First-principles data

SnTiPtSe6 (tin titanium platinum selenide) (#146) by rev-vdW-DF2 -> energy of formation -0.6 eV/atom
BaRh2GeP (Fmm2) by HSE06 -> computed band gap 0.0 eV
LiCuZn2 (Immm) by PBEsol -> density of states within about 0.4 eV of the Fermi level 0.260 states/eV per atom, shear modulus (Hill average) 37.49 GPa, Young's modulus (Hill average) 98.62 GPa, highest zone-centre vibration of the computed cell 425.8 cm⁻¹, Poisson's ratio (Hill average) 0.315, longitudinal speed of sound in a polycrystal 4.572 km/s
CsRbCaH4 (cesium rubidium calcium hydride) (#107), +3% [100]/[001] shear strain by r2SCAN -> static permittivity 8
intermetallic Mg2AuRh (#123) by HSE06 -> density of states within about 0.2 eV of the Fermi level 0.194 states/eV per atom
Cd2SnGeAs4 (I-42m) by PET-MAD-S 1.6 (machine-learned potential) -> volume 27 Å³/atom
MgCd2S3 (magnesium cadmium sulfide) (#164), -0.5% biaxial strain parallel to (0001) by r2SCANh -> computed smallest direct gap 2.602 eV
TaNbC (tantalum niobium carbide) (#69) by optB88-vdW -> volume 13 Å³/atom
HfTaCSb (#186) by r2SCAN -> density of states within about 0.2 eV of the Fermi level 0.234 states/eV per atom
YPd2In (P63/mmc), at 9 GPa by HSE06 -> density of states within about 0.2 eV of the Fermi level 0.511 states/eV per atom
Al3P2Sb (#119), -2% biaxial strain parallel to (001) by PBEsol on HSE06 bands+SOC -> electron mobility at 300 K (mean over directions) 481.4 cm²/(V s), electron mobility at 300 K (in the strained plane, on average) 432.6 cm²/(V s), electron mobility at 300 K (normal to the strained plane) 578.8 cm²/(V s), hole mobility at 300 K (mean over directions) 108.2 cm²/(V s), hole mobility at 300 K (in the strained plane, on average) 143.2 cm²/(V s), hole mobility at 300 K (normal to the strained plane) 38.32 cm²/(V s)
Pb3Mg3Se5Te (P3m1), on the lattice of Cd3Mg3Se5Te by PBEsol -> computed smallest direct gap 1.072 eV